DFT results

We ran DFT (r2SCAN) on Sn_Ga-Li_Ga in α-gallium(III) nitride (defect charge -1, Cs point symmetry) and found that its interatomic distance d_Li–N from the defect Li, averaged over 4 adjacent N atoms is 2.017 Å and its total spin moment m_spin is 0 μ_B.